{"compound": "an extra Co atom in amorphous ZrSiO4", "system": "charge +2, mean over cells' lowest sites", "method": "DFT-r2SCAN", "remark": "this method missed its lab check; a learned potential made the glass", "distance from Co to its nearest neighbor [Å]": 1.88}